First-principles data

orthorhombic LaRh₃Te₆ in Cmc2₁, no. 36 (spin polarisation off) was studied in HSE06, where its volume equals 28.4 Å^3/atom.
Within r2SCAN, tetragonal CsTaAs₂(301) in I4̄2d, no. 122 (remark: perhaps lowered by a distortion) is found to have a γ_surf of 0.53 J/m2.